DFT results

compound & symmetry & system & functional & remark & result \\
\hline
YScTa2O8 & P2 & - & SevenNet-0 (machine-learned potential) & - & shear modulus (Hill average) 53.90 GPa; Young's modulus (Hill average) 143.8 GPa; highest zone-centre vibration of the computed cell 784.6 cm⁻¹; energy of mixing from YTaO4 and ScTaO4 in the P2/c structure 12.40 meV/atom; Poisson's ratio (Hill average) 0.334; longitudinal speed of sound in a polycrystal 5.621 km/s \\
SrGa$_{2}$B$_{2}$O$_{7}$ & Cmcm, no. 63 & neutral gallium self-interstitial (Ga$_{\mathrm{i}}$), 48 atoms/cell & DD-r2SCANH & - & computed gap between filled and empty levels 2.982 eV; net spin moment of the cell 1 μB; largest spin moment on one atom 0.280 μB \\
scandium nickel platinum selenide (Sc$_{4}$NiPt$_{3}$Se$_{14}$) & R$\bar{3}$m, no. 166 & - & PET-OMat-S (machine-learned potential) & - & transverse speed of sound in a polycrystal 2.184 km/s; elastic Debye temperature 259.7 K \\
MoIr$_{5}$Al$_{4}$ intermetallic & P4/mmm, no. 123 & - & DFT (r2SCAN) & - & lattice constant a 2.916 Å; lattice constant c 16.08 Å; density 14.15 g/cm³; mean distance to the nearest neighbour 2.589 Å; shortest distance between two atoms 2.562 Å \\
NbVSn2S6Se2 & Cm & - & PET-OMat-S (machine-learned potential) & - & volume 23.9 Å³ per atom \\
Zr$_{3}$CN & R3m, no. 160 & - & hybrid DFT (HSE06) & doubtful: the average over energy may be far from the value at the Fermi level itself, and can even change the other way & density of states within about 0.4 eV of the Fermi level 0.433 states/eV per atom \\
hafnium zirconium sulfide (HfZr$_{2}$S$_{6}$) & R$\bar{3}$, no. 148 & - & rVV10 & - & volume 22.9 Å³ per atom \\
Ga$_{3}$PAsSb & Pmn2$_{1}$, no. 31 & beryllium on the gallium site (BeGa) (next to 1 As, 2 P and 1 Sb), sublattice concentration 1/12 & DFT (PBEsol) & doubtful & substitution energy 0.39 eV \\
CoTeBr & C2/m & sheet, 1 layer & N12-SX & - & computed smallest direct gap 2.188 eV \\
palladium silicide (Pd$_{4}$Si) & Fdd2, no. 43 & - & DFT (PBEsol) & - & density of states within about 0.4 eV of the Fermi level 0.497 states/eV per atom \\
CsSnFBr$_{2}$ & P2$_{1}$/m, no. 11 & (010) facet, d$_{slab}$ = 13.1 Å & DFT (PBEsol) & - & surface energy 0.18 J/m² \\
Ta2SnTe6 & C2/m & - & rVV10 & - & volume 30.2 Å³ per atom \\
aluminum selenide (Al$_{2}$Se$_{5}$) & C2/m, no. 12 & - & HSE06+D3 & - & lattice constant a 13.10 Å; lattice constant b 3.756 Å; lattice constant c 9.173 Å; density 4.149 g/cm³; mean distance to the nearest neighbour 2.404 Å; β of the conventional cell 127.2 ° \\
ScAgZnAl & F-43m & (110) surface, 6.8 Å film & r2SCAN+SOC & - & surface energy 1.26 J/m² \\
titanium nitride (Ti$_{2}$N) & P$\bar{3}$1m, no. 162 & (10$\bar{1}$1) facet, d$_{slab}$ = 12.9 Å & DFT (PBEsol) & - & computed band gap 0.00 eV \\
Zr3N2 & R-3c & - & PET-MAD-S 1.6 (machine-learned potential) & - & volume 14.5 Å³ per atom \\
Ru$_{2}$CoCuAl$_{4}$ intermetallic & P4mm, no. 99 & (110) facet, d$_{slab}$ = 6.3 Å & HISS & doubtful: it includes the strain energy of another functional's geometry & surface energy 2.05 J/m² \\
TiMnRuAl intermetallic & F$\bar{4}$3m, no. 216 & - & hybrid DFT (HSE06) & - & computed band gap 0.00 eV \\
Mg5In & C2/m & Ca substituting for Mg (site 3 of 3), 1 in 45 & r2SCAN+D3(BJ)-ATM & - & substitution energy -0.06 eV \\
TlGeVCl$_{6}$ & P312, no. 149 & - & r2SCANh & - & computed gap between filled and empty levels 1.372 eV; largest spin moment on one atom 1.857 μB \\
Sc$_{4}$Pt$_{2}$Ag intermetallic & R$\bar{3}$m, no. 166 & - & EV93 & - & density of states within about 0.2 eV of the Fermi level 0.816 states/eV per atom \\
PtPd2Cu & Cmcm & (001) surface, 9.6 Å film & PET-OMAD-S (machine-learned potential) & - & surface energy 1.84 J/m² \\
Ni$_{5}$CuAl$_{4}$ intermetallic & P4/mmm, no. 123 & - & DFT-LDA & doubtful & density of states within about 0.2 eV of the Fermi level 0.482 states/eV per atom \\
TaTiPtAl3 & P63mc & - & DFT (PBEsol) & - & volume 15.3 Å³ per atom \\
InGa$_{7}$Se$_{6}$S$_{2}$ & P3m1, no. 156 & - & r2SCAN+D3(BJ) & - & lattice constant a 3.743 Å; lattice constant c 32.11 Å \\
Ga3Al2As2P3 & F222 & - & DFT (PBEsol) & - & volume 21.2 Å³ per atom \\
In5GaP6 & C222 & neutral P interstitial, 24-atom cell, from the pure elements & SOGGA & doubtful: it includes the strain energy of another functional's geometry & formation energy 2.72 eV \\
Y$_{2}$NiAl$_{8}$ intermetallic & P4/mmm, no. 123 & neutral nickel on the aluminum site (NiAl) (site 3 of 3), 33 atoms/cell & DFT (PBEsol) & - & density of states within about 0.4 eV of the Fermi level 0.325 states/eV per atom \\
cadmium mercury zinc sulfide (CdHg$_{2}$ZnS$_{4}$) & P3m1, no. 156 & (11$\bar{2}$0) facet, d$_{slab}$ = 10.1 Å & r2SCAN+rVV10 & - & electron affinity 4.56 eV \\
LaPdGaAl intermetallic & R3m, no. 160 & (11$\bar{2}$0) facet, d$_{slab}$ = 8.5 Å & DFT (r2SCAN) & - & surface energy 1.26 J/m² \\
HfZr$_{2}$Se$_{3}$Te$_{2}$S & Cm, no. 8 & - & SevenNet-l3i5 (machine-learned potential) & doubtful: it includes the strain energy of another functional's geometry & energy of mixing from HfZr2Se3Te3 and HfZr2Se3S3 in the Cm structure -0.141 meV/atom \\
platinum palladium selenide (PtPd$_{4}$Se$_{8}$) & R$\bar{3}$m, no. 166 & neutral platinum vacancy (VPt), 52 atoms/cell & MS0 & doubtful & density of states within about 0.4 eV of the Fermi level 0.328 states/eV per atom \\